Calculated properties

Compound	Symmetry	Case	Theory	Remark	E_surf [J m⁻²]
cubic NNp	Fm-3m	(001) face, 14.4 Å thick film	PBEsol	-	1.65
cubic In3Yb	Pm-3m	(111) face, 10.5 Å thick film	SevenNet-0 (machine-learned potential)	-	0.47
tetragonal Mo5Ta4Ti	P4/mmm	(110) face, 9.0 Å thick film	BEEF-vdW	doubtful: it includes the strain energy of another functional's geometry	2.65
rhombohedral Pt3Te2	R32	(10-10) face, 7.8 Å thick film	HSE06	doubtful: it includes the strain energy of another functional's geometry	0.66
In4AlPSb4	Imm2	(100) surface, 8.9 Å film	HSE06	-	0.41
hexagonal Pd6Sb3Y2	P-62m	(10-10) face, 6.6 Å thick film	HSE06	doubtful: it includes the strain energy of another functional's geometry	1.05
cubic Cl6Cs2Os	Fm-3m	(111) face, 11.7 Å thick film	AM05	doubtful: it includes the strain energy of another functional's geometry	0.09
orthorhombic ordered Mg0.5Hg0.5S	Pna2_1	(010) face, 12.2 Å thick film	HSE06	-	0.35
rhombohedral AsGa3InP3	R3m	(11-20) face, 7.9 Å thick film	r2SCAN	-	0.68
orthorhombic Cs2PdSb2	Cmcm	(010) face, 22.6 Å thick film	HISS	doubtful: it includes the strain energy of another functional's geometry	0.15
cubic PdPtSc2	Fm-3m	(110) face, 6.9 Å thick film	r2SCAN	-	1.31
SrScPd2Al	I-4m2	(100) surface, 6.4 Å film	r2SCAN+D3(BJ)-ATM	-	1.24
NaSnF2Cl	P21/m	(110) surface, 10.0 Å film	LDA	doubtful: it includes the strain energy of another functional's geometry	0.58
orthorhombic TiV5	Cmmm	(100) face, 10.8 Å thick film	r2SCAN+D3(BJ)-ATM	-	2.77
hexagonal GeNiPd	P-62m	(10-10) face, 10.8 Å thick film	HSE06	doubtful: it includes the strain energy of another functional's geometry	1.63
monoclinic Au3Pd4Sn2	C2/m	(100) face, 8.4 Å thick film	HSE06	doubtful: it includes the strain energy of another functional's geometry	1.20